DFT results

| formula | space group | case | method | remark | formation energy [eV per atom] |
|---|---|---|---|---|---|
| YSI | Pmmn | sheet, 1 layer | r2SCAN+D3(BJ) | - | -2.23 |
| In5Ga3Te2Se6 | Cm | - | N12 | doubtful: it includes the strain energy of another functional's geometry | -0.42 |
| Sr2HfSe4 | P21/m | - | HSE | - | -1.84 |
| Mg₅Sn₂ | Ibam, no. 72 | - | r2SCAN+rVV10 | doubtful: it includes the strain energy of another functional's geometry | -0.14 |